DFT results

With SOGGA11-X, we obtain for triclinic AlGaP₂S₆Se₂ [P1] (remark: doubtful: it includes the strain energy of another functional's geometry) an energy of mixing from AlPS3Se and GaPS3Se in the P1 structure of 0.048 meV/atom. Calculations on triclinic Al₃GaP₄S₁₂Se₄ [P1] with HSE06 (remark: doubtful: it includes the strain energy of another functional's geometry) yield an energy of mixing from AlPS3Se and GaPS3Se in the P1 structure of 0.073 meV/atom.